First-principles data

Si-I, technetium at a substitutional site, charge 0, spin 1/2, about D2d symmetry, nucleus: Si with 4 Si at 2.36 Å, 5.93 Å from the atom with the most spin, mean of 4 alike | DFT-HSE06 (remark: the isotropic part lacks core polarization) | smallest-magnitude principal value of the ²⁹Si hyperfine tensor: -0.68 MHz | ²⁹Si hyperfine parameter A_2 (principal values ordered by magnitude): -0.83 MHz | ²⁹Si A-tensor eigenvalue of greatest magnitude: -1.72 MHz